* C4H7O2N (space group #4): r²SCAN+rVV10 shifted to the HSE06 gap nb(589 nm) 1.55, 589 nm refractive index for polarization 51° off the c-axis 1.61, index of refraction at 24° to the a-axis for a wavelength of 589 nm 1.66
* AuAgTe2 (space group #12): r²SCAN+rVV10 Bader volume averaged over Ag sites 20.3 Å^3, Bader volume averaged over Au sites 23.4 Å^3, Bader volume averaged over Te sites 28.0 Å^3